DFT results

TM run on Au2In3Sb5 (space group C2/m, monoclinic) (remark: doubtful: it includes the strain energy of another functional's geometry) finished: energy of formation = 0.0 eV/atom
hybrid DFT (HSE06) run on SnZn6Ag6 (space group C2/m, monoclinic), Mg-on-Zn substitution (Mg_{Zn}) (site 1 of 2), 1/12 substitution finished: density of states within about 0.4 eV of the Fermi level = 0.228 states/eV per atom
rev-vdW-DF2 run on Bi4Te3SeS2 (space group Cm, monoclinic) finished: energy of formation = -0.4 eV/atom
DFT (PBEsol) run on SiSn (space group Fmmm, orthorhombic), neutral Si-site vacancy (V_{Si}), 32 atoms per supercell finished: density of states within about 0.4 eV of the Fermi level = 0.233 states/eV per atom
r2SCAN+SOC run on Ni3CoZr4 (space group Pmm2, orthorhombic) finished: density of states within about 0.4 eV of the Fermi level = 0.718 states/eV per atom
DFT (PBEsol) run on Ni2Hf2Mg (space group P4/mbm, tetragonal), (100) facet, d_slab = 14.4 Å finished: surface energy = 2.1 J/m2
DFT (PBEsol) run on AlGa2Sb3 (space group Cm, monoclinic), Si-on-Al substitution (Si_{Al}) (site 2 of 2), 25% Si doping finished: computed gap between filled and empty levels = 0.000 eV
BEEF-vdW run on Ga3S4 (space group I41/amd, tetragonal), neutral Ga-site vacancy (V_{Ga}) (4-fold site), 28-atom supercell, S-rich conditions (remark: doubtful: it includes the strain energy of another functional's geometry) finished: defect formation energy = -2.5 eV
hybrid DFT (HSE06) run on Ga4Se3Te3 (space group Cm, monoclinic), (010) facet, d_slab = 4.0 Å finished: computed smallest direct gap = 2.369 eV
TPSS run on MgTl2Cl4 (space group C2/m), O substituting for Cl (2-fold site), 12.5% O (remark: doubtful) finished: computed widest gap near the Fermi level = 2.310 eV
DFT (r2SCAN) run on GaCoIrSc (space group F-43m, cubic), Nb-on-Sc substitution (Nb_{Sc}), 1/8 substitution finished: density of states within about 0.4 eV of the Fermi level = 0.388 states/eV per atom, spin polarisation near the Fermi level = 19.97 %, net spin moment of the cell = 3.448 μB, largest spin moment on one atom = 1.023 μB
HSE12s run on BiSbSeTe2, P-on-Sb substitution (P_{Sb}) in a sheet, 1/7 substitution (remark: doubtful) finished: ionization energy = 5.5 eV
DFT (PBEsol) run on geikielite (magnesium titanate), Ag-on-Ti substitution (Ag_{Ti}), 1/8 substitution finished: net spin moment of the cell = 1 μB, largest spin moment on one atom = 0.337 μB
DFT (PBEsol) run on AlKSiO4 (space group I-4, tetragonal), neutral Si-on-Al antisite (Si_{Al}), 28 atoms per supercell, pure elements as reference finished: defect formation energy = 3.3 eV
hybrid DFT (HSE06) run on Pd6Ca2Ge3 (space group P-62m, hexagonal), (10-10) facet, d_slab = 18.9 Å finished: density of states within about 0.2 eV of the Fermi level = 0.352 states/eV per atom
DFT (r2SCAN) run on Pt4S3Se3Te2 (space group P1), V substituting for Pt (next to 5 S and 1 Se), 1 in 8 finished: density of states within about 0.4 eV of the Fermi level = 0.284 states/eV per atom, spin polarisation near the Fermi level = 20.82 %, net spin moment of the cell = 2.129 μB, largest spin moment on one atom = 1.982 μB
r2SCAN+D3(BJ)-ATM run on strontium gallate (space group Fd-3m, cubic) finished: hole mass (harmonic mean over directions) = 2.681 m_e, highest zone-centre vibration of the computed cell = 718.1 cm⁻¹
HSE03+SOC run on ZnPtSr (space group Pnma, orthorhombic), (010) facet, d_slab = 6.7 Å (remark: doubtful: it includes the strain energy of another functional's geometry) finished: surface energy = 0.8 J/m2
hybrid DFT (HSE06) run on stannite-type SnCdCu2Te4, Se-on-Cd substitution (Se_{Cd}), 1/4 substitution finished: substitution energy = 2.4 eV
hybrid DFT (HSE06) run on Bi2Sn3PdSr3, slab model of the (10-10) surface, slab thickness of about 14 Å, indexed in the ordered cell, Sr atoms nearest the surface replaced with Eu finished: computed band gap = 0.0 eV
DFT (PBEsol) run on TiBaAs2O8 (space group P-3, trigonal) finished: computed widest gap near the Fermi level = 2.859 eV, computed gap between filled and empty levels = 2.859 eV
DFT (LDA) run on CrHfN (space group P4/nmm, tetragonal), Mn-on-Cr substitution (Mn_{Cr}), 1/8 substitution (remark: doubtful: it includes the strain energy of another functional's geometry) finished: substitution energy = 1.1 eV
HSE06+D3(BJ) run on BaP2O4H4 (space group P2/c), neutral O vacancy, 44-atom cell finished: computed widest gap near the Fermi level = 4.876 eV, computed gap between filled and empty levels = 4.876 eV
vdW-DF3-opt1 run on AgKF5, slab model of the (100) surface, slab thickness of about 13 Å, indexed in the ordered cell, F atoms nearest the surface replaced with Br finished: work function = 7.4 eV
DFT (PBEsol) run on OsRb2Cl4Br2 (space group I4/mmm, tetragonal) finished: density of states within about 0.2 eV of the Fermi level = 0.583 states/eV per atom, spin polarisation near the Fermi level = -99.14 %, largest spin moment on one atom = 1.302 μB
DFT (PBEsol) run on In2Ga3AsSb4 (space group Imm2), neutral Ga-on-In antisite (next to 2 As and 2 Sb), 30-atom cell, from the pure elements finished: defect formation energy = -0.1 eV
BEEF-vdW run on TiNbCN (space group I41md), (110) surface, 7.7 Å film (remark: doubtful: it includes the strain energy of another functional's geometry) finished: surface energy = 3.0 J/m2
BLYP run on Zn2AuTi (space group Fm-3m, cubic), neutral Zn-site vacancy (V_{Zn}), 32 atoms per supercell, pure elements as reference (remark: doubtful: it includes the strain energy of another functional's geometry) finished: defect formation energy = 0.1 eV
hybrid DFT (HSE06) run on Zn3Mg6Sr2 (space group P-62m, hexagonal), (10-10) facet, d_slab = 22.1 Å finished: computed band gap = 0.0 eV
PET-OMat-S (machine-learned potential) run on diniobium carbide (space group P-3m1, trigonal), (10-10) facet, d_slab = 5.4 Å finished: surface energy = 2.7 J/m2
DFT (PBEsol) run on Zr3MgC2 (space group P63/mmc, hexagonal), neutral native Zr interstitial (Zr_{i}), 36 atoms per supercell finished: density of states within about 0.4 eV of the Fermi level = 0.495 states/eV per atom
DFT (PBEsol) run on CuRb2Cs3Sb2 (space group R-3m, rhombohedral) finished: volume = 40 Å³/atom